{"formula": "Pbca HfO2(010) on Fm-3m TaC(100)", "xc": "r2SCAN+rVV10", "remark": "an idealized interface; this method failed its lab check", "relaxed-ion interfacial 1/C [m²/F]": -0.3, "extra SiO₂-equivalent thickness with electronic and lattice screening [Å]": -0.1}
{"formula": "cubic Dy2O3 (110) on top of orthorhombic LaYO3 (100)", "xc": "r2SCAN+rVV10 with HSE06 band edges", "remark": "4f levels left out", "valence-band offset (Dy2O3 minus LaYO3) [eV]": 0.13, "conduction-band offset (Dy2O3 minus LaYO3) [eV]": -0.74}
{"formula": "AlAsSb (43.75% Sb)/AlAsSb (12.5% Sb) interface on InP(001)", "xc": "HSE06+SOC", "conduction-band offset (AlAs0.875Sb0.125 minus AlAs0.5625Sb0.4375) [eV]": -0.191, "valence-band offset (AlAs0.5625Sb0.4375 minus AlAs0.875Sb0.125) [eV]": 0.175, "calculated energy gap of AlAs0.5625Sb0.4375 [eV]": 1.553, "calculated energy gap of AlAs0.875Sb0.125 [eV]": 1.537}
{"formula": "In0.3125Al0.375Ga0.3125As0.25Sb0.75/InAs interface on InAs(001)", "xc": "HSE06+SOC", "valence-band offset (In0.3125Al0.375Ga0.3125As0.25Sb0.75 minus InAs) [eV]": 0.409, "calculated energy gap of InAs [eV]": 0.300}
{"formula": "β-Ga2O3/β-(Al0.75Ga0.25)2O3 interface on β-AlGaO3(010)", "xc": "a dielectric-dependent hybrid+SOC", "conduction-band offset (β-(Al0.75Ga0.25)2O3 minus β-Ga2O3) [eV]": 1.549, "calculated energy gap of β-Ga2O3 [eV]": 5.234, "calculated energy gap of β-(Al0.75Ga0.25)2O3 [eV]": 6.927}
{"formula": "cubic Ni (100) with a tetragonal ZrH2 (101) overlayer", "xc": "r2SCAN+rVV10", "ideal work of separation [J m-2]": 3.53, "shortest film–substrate distance [Å]": 1.69, "contact potential [eV]": -1.31}
{"formula": "amorphous NbScO4 on GaN", "xc": "r2SCAN with hybrid band edges", "remark": "a learned potential made the glass; this method failed a lab check: barrier for electrons", "conduction-band offset (NbScO4 minus GaN) [eV]": 1.151}
{"formula": "I-42d ZnSiAs2(101) on I-42d CuInS2(101), fit 2", "xc": "r2SCAN+rVV10", "remark": "this method missed its lab check", "valence-band offset (ZnSiAs2 minus CuInS2) [eV]": 0.07, "conduction-band offset (ZnSiAs2 minus CuInS2) [eV]": 1.04}